Calculations on CaTiBr6 in P312, trigonal with HSE06 yield a computed direct band gap of 2.59 eV.